First-principles data

Q: What does r2SCAN+rVV10 give for PtK2As2 in Cmcm, #63?
A: The E(VB) − E(VB−1) is 0.92 eV.

Q: What does DFT-r2SCAN give for NaGaCr2O8 in C2/m?
A: The E(VB) − E(VB−1) is 0.16 eV.

Q: What does r2SCAN+rVV10 give for CuYLa2Te5 in Cmc21, #36?
A: The E(VB) − E(VB−1) is 0.19 eV.

Q: What does r2SCAN+rVV10 give for K3SmAs2S8 in C2/c?
A: The E(VB) − E(VB−1) is 0.15 eV.